formula; symmetry; system; method; result
Sc2Bi2SrO7; #155; -; MACE-MPA-0 (machine-learned potential); energy of formation -2.47 eV per atom
FeNb5; #65; -; RPA@r2SCAN; energy of formation -0.01 eV per atom
RbLiBr2; Immm; -1.5% uniaxial strain along [100]; PBEsol; "lowest optical phonon at the zone centre (negative if imaginary) 20.81 cm⁻¹; mean electronic relative permittivity 2.825; long-wavelength refractive index (mean over directions) 1.681"
CuNi4Zr; #216; -; r2SCAN+rVV10; theoretical band gap 0.00 eV